DFT results

Q: What does r²SCAN+rVV10 give for the band of the skeletal bend at C bonded to O, Ru and W (mixed with the skeletal bend at W bonded to four C and four Ru; the lower in wavenumber of 2 such; one mode per cell) at the reacting site after the step W(CO)5* → W(CO)4* + CO* (earlier: W(CO)6 dissociates at its bond to CO) on bare ruthenium (0001) substrate (1.0 nm² cell) (remark: not checked against measurements; the product may have lower forms)?
A: The I_IR per cell (E ⊥ surface) is 0.2 km/mol.